Simulation summary

With DFT-LDA, we obtain for single-layer CuSbP$_2$Se$_6$ with the CuInP$_2$S$_6$ structure (antipolar state, polarization alternating row by row of cells, polar form's lattice parameters) (remark: not checked against measurements) a total-energy difference E$_{tot}$ − E$_{tot}$(polar) of -105.30 meV per 10-atom cell.